Formula  Symmetry  Case  Theory  Result
Ti2AlC MAX phase  P63/mmc  +1.5% biaxial strain in the (10-10) plane  HSE06  density of states N(E) averaged over approximately E_F ± 0.2 eV 0.240 states/eV per atom; energy difference ΔE with respect to the unstrained lattice 6.913 meV per atom; mean in-plane stress (negative in compression) 5.132 GPa
WPd6Ga  P4/mmm  -2% biaxial strain in the (100) plane  LDA  density of states N(E) averaged over approximately E_F ± 0.2 eV 0.704 states/eV per atom
Ni2IrPtCu2Al2  P-4m2, No. 115  -  LAK  density of states N(E) averaged over approximately E_F ± 0.2 eV 0.529 states/eV per atom
gadolinium scandium zinc nitride GdSc2ZnN  P4/mmm, No. 123  P = 7.5 GPa  PBEsol  density of states N(E) averaged over approximately E_F ± 0.2 eV 0.739 states/eV per atom; electron spin polarization in an energy window around E_F -21.82 %; maximum local spin moment 6.918 μB
zirconium niobium carbide ZrNbC2  P4/mmm, No. 123  -  LDA  density of states N(E) averaged over approximately E_F ± 0.2 eV 0.309 states/eV per atom; avg. Fermi velocity v_F 6.786 10⁵ m/s
yttrium chromium silicide Y2Cr2Si3  C2/m, No. 12  -  LDA  density of states N(E) averaged over approximately E_F ± 0.2 eV 0.733 states/eV per atom
barium titanium arsenide BaTiAs2  P6_3/mmc, No. 194  -  vdW-DF2  density of states N(E) averaged over approximately E_F ± 0.2 eV 0.324 states/eV per atom
Co4PdNi  Cm  -  HSE06  density of states N(E) averaged over approximately E_F ± 0.2 eV 0.332 states/eV per atom; electron spin polarization in an energy window around E_F -36.92 %; maximum local spin moment 2.175 μB
TlPtSbO6  P312, No. 149  -  PBEsol  density of states N(E) averaged over approximately E_F ± 0.2 eV 0.152 states/eV per atom
calcium tungsten nitride Ca2W2N5  C2/m, No. 12  in the Sr2W2N5 lattice  MS-PBEl  density of states N(E) averaged over approximately E_F ± 0.2 eV 0.182 states/eV per atom
SrCaPt4Sb4  P4mm  -  OFR2  density of states N(E) averaged over approximately E_F ± 0.2 eV 0.501 states/eV per atom
Sn2ZrS4Te2  P-3m1  at 2 GPa  LDA  density of states N(E) averaged over approximately E_F ± 0.2 eV 0.374 states/eV per atom